vdW-DF2 run on SF4 adsorbed on TiN(111) terminated by a NH monolayer that continues the N sublattice, adsorbed as the whole molecule, 1.08 per square nanometre (remark: not checked against measurements; an idealized termination) finished: adsorption energy, negative when adsorption is favourable = -0.52 eV
r2SCAN-D4/SMD//B3LYP-D4 with no outer waters and a literature proton hydration energy run on the aqueous equilibrium [Ru(C2H7O7P2)(H2O)5]²⁺ ⇌ [Ru(C2H6O7P2)(H2O)4]⁺ + H2O + H⁺, ligand, in any protonation state: 1-hydroxyethane-1,1-diphosphonate (remark: the same calculation in ωB97M-V/SMD missed its lab check; the method's mean absolute error on like measurements is 4.0 log units) finished: pKa (25 °C) = -7.3
ωB97M(2)//PBE0-D3(BJ) run on the gas-phase reaction Fe(acac)3 + NH3 → Fe(NH2)(acac)2 + Hacac, acac: acetylacetonato (remark: not checked against measurements; a ground state's spin is unsure) finished: ΔH_rxn at 298 K = 96.1 kJ mol⁻¹
optB88-vdW//r2SCAN+rVV10 run on amorphous Al2O3 with 7.2 OH per nm², reaction SiH3Cl → SiH3* + Cl*, 1.11 nm² cell (remark: r2SCAN+rVV10 missed its lab check on barriers; a lower path may exist; one patch of a glass that a learned potential made; the slab has a lower form) finished: ΔE‡ relative to the separated reactants = 0.21 eV